Compound & System & Functional & Remark & Result \\
\hline
amorphous SiO$_{2}$ with 4.1 F per nm², with adsorbed OH & not dissociated, surface concentration 0.69E14 cm-2 & r²SCAN+rVV10 & one small patch, and a learned potential made the glass; the surface is metastable, as it has a lower form & closest bonding distance of adsorbate O to surface Si 1.82 Å; largest adsorption-induced change in O-H bond length 0.001 Å \\
atomic O adsorbed on Si-terminated tetragonal MoSi2(112) precovered with 12.1 O per nm² & periodic surface cell of 1.24 square nanometres & rev-vdW-DF2 & the surface itself rearranges; the layer rearranges into a higher form than its reference, and a lower one may exist; the layer has a lower arrangement that the search missed; may include a further rebuilding of the surface & shortest interfacial O–Si bond, adsorbate O to surface Si 1.67 Å; shortest interfacial O–Mo bond, adsorbate O to surface Mo 2.46 Å \\